Computed values

DD-RSH-CAM gives a Se<sub>Si</sub> center in β-molybdenum disilicide (remark: a charge may not be stable; this method missed its lab check) a highest stable charge q of 2 e.

DD-RSH-CAM predicts that a N<sub>i</sub> center in zinc blende GeSi (F-43m, No. 216) (remark: a lower state may be missing; this method missed its lab check) has a highest stable charge q of 1 e and a minimum stable charge state of -1 e.